Computed values

Calculations on Br$_4$Cs$_2$InK (P2/m, #10) (at 4.5 GPa) with HISS yield a theoretical E$_{gap}$ of 3.70 eV.

With r²SCAN+SOC, we obtain for AgIn$_5$La (P4/mmm, #123) a theoretical E$_{gap}$ of 0.00 eV.